First-principles data

RPA on RPBE's orbitals, for r2SCAN's lowest face predicts that diaspore (AlO(OH)) in Pnma has a surface formation energy calculated within the random-phase approximation (RPA) of 0.73 J m⁻². RPA on RPBE's orbitals, for r2SCAN's lowest face gives N2NbTi in #123 a surface formation energy calculated within the random-phase approximation (RPA) of 1.61 J m⁻². RPA on RPBE's orbitals, for r2SCAN+D4's lowest face gives PtTe2 in P-3m1 a surface formation energy calculated within the random-phase approximation (RPA) of 0.26 J m⁻². RPA on RPBE's orbitals, for r2SCAN+rVV10's lowest face gives MgN2Ti in #166 a surface formation energy calculated within the random-phase approximation (RPA) of 1.30 J m⁻². RPA on RPBE's orbitals, for optB86b-vdW's lowest face gives AsGa a surface formation energy calculated within the random-phase approximation (RPA) of 0.91 J m⁻². RPA on RPBE's orbitals, for r2SCAN+rVV10's lowest face gives C2NbPb2Ti3 in #156 a surface formation energy calculated within the random-phase approximation (RPA) of 1.55 J m⁻². RPA on RPBE's orbitals, for r2SCAN's lowest face predicts that Al2LaPt2 in #139 has a surface formation energy calculated within the random-phase approximation (RPA) of 1.46 J m⁻². RPA on RPBE's orbitals, for r2SCAN's lowest face predicts that Al2PdRu in #123 has a surface formation energy calculated within the random-phase approximation (RPA) of 2.19 J m⁻². RPA on RPBE's orbitals, for r2SCAN+rVV10's lowest face gives B12Sc in #225 a surface formation energy calculated within the random-phase approximation (RPA) of 2.68 J m⁻². RPA on RPBE's orbitals, for r2SCAN's lowest face predicts that Heusler LiNi2Sn has a surface formation energy calculated within the random-phase approximation (RPA) of 1.28 J m⁻². RPA on RPBE's orbitals, for r2SCAN's lowest face gives InPd in #221 a surface formation energy calculated within the random-phase approximation (RPA) of 1.19 J m⁻². RPA on RPBE's orbitals, for r2SCAN+rVV10's lowest face gives C3Ti4 in #12 a surface formation energy calculated within the random-phase approximation (RPA) of 2.15 J m⁻².